With PBEsol ΔSCF on HSE06 geometries, we obtain for a Ge atom (bonded to 1 Si at 2.41 Å and 2 Ge at 2.45 to 2.52 Å; 2.1 Å from the defect's centre; 6.2 Å into the Si0.5Ge0.5 from the interface) at a Si vacancy (charge -1; spin moment 1 μB; 4.9 Å into the Si0.5Ge0.5 from the interface) in a stack of fully strained Si0.5Ge0.5 epilayer on (001)-oriented silicon (remark: atoms' shifts narrowly missed their lab check; one small model of the interface) a Ge 2p binding energy shift due to initial-state effects, relative to the line averaged over the Si0.5Ge0.5 interior before the defect is introduced of -0.48 eV and a Ge 2p final-state shift vs. the average peak position in the interior of the pristine Si0.5Ge0.5 of -0.19 eV.